| crystal | case | theory | remark | quadrupole coupling C_Q of ⁶⁷Zn [MHz] |
|---|---|---|---|---|
| a-InGaZnO4 (low density, 5.53 g/cc) | Zn atom (bonded to 4 O; 3.44 Å from the defect) at interstitial H (charge -1; as H on metal; nearest metals Zn at 1.7 Å, In at 1.9 Å, Ga at 3.1 Å, Ga at 3.4 Å and Zn at 3.4 Å) | HSE06 on r2SCAN geometries | such values missed their lab check; a learned potential made the glass; usually not the lowest form at this charge | 19.1 |